Calculated properties

We ran SevenNet-l3i5 (machine-learned potential) on CsPbCl$_{3}$ (R3m, rhombohedral) (-0.5% biaxial strain parallel to (0001)) (remark: doubtful) and found that its min. optical phonon freq. at Γ (imag. as negative) is 17.08 cm-1.
When B2 PdIn (+1% biaxial strain parallel to (001)) is calculated with PET-MAD-S 1.6 (machine-learned potential), the min. optical phonon freq. at Γ (imag. as negative) is 129.1 cm-1.
When RuAl2 (Fddd) is calculated with AM05, the min. optical phonon freq. at Γ (imag. as negative) is 134.7 cm-1.
When TaAl (P4/mmm) is calculated with PBE, the min. optical phonon freq. at Γ (imag. as negative) is 210.2 cm-1.
We ran PBE on IrPtSi$_{2}$ (Pmn2$_{1}$, orthorhombic) and found that its min. optical phonon freq. at Γ (imag. as negative) is 58.46 cm-1.
We ran PBE on MgZn$_{4}$O$_{5}$ (R-3m, rhombohedral) and found that its min. optical phonon freq. at Γ (imag. as negative) is 75.37 cm-1.
When ScIn$_{2}$AlN$_{4}$ (P4mm, tetragonal) is calculated with PET-OMAD-S (machine-learned potential), the min. optical phonon freq. at Γ (imag. as negative) is -155.0 cm-1.
We ran r2SCAN on ZrN (P6$_{3}$/mmc, hexagonal) (-1.5% biaxial strain parallel to (11-20)) and found that its min. optical phonon freq. at Γ (imag. as negative) is 184.1 cm-1.
When a sheet of WS2 (+0.75% biaxial strain in its plane) is calculated with PBE, the min. optical phonon freq. at Γ (imag. as negative) is 286.1 cm-1.
We ran rigid-ion Morse (force field) on SrTiO$_{3}$ (P4mm, tetragonal) (+0.8% biaxial strain parallel to (001)) and found that its min. optical phonon freq. at Γ (imag. as negative) is 165.5 cm-1.
We ran PBE+D3(BJ) on Sc2TeSe (P3m1) and found that its min. optical phonon freq. at Γ (imag. as negative) is 27.81 cm-1.
When In$_{3}$GaAsSb$_{3}$ (Cm, monoclinic) is calculated with PET-OMat-S (machine-learned potential), the min. optical phonon freq. at Γ (imag. as negative) is 32.48 cm-1.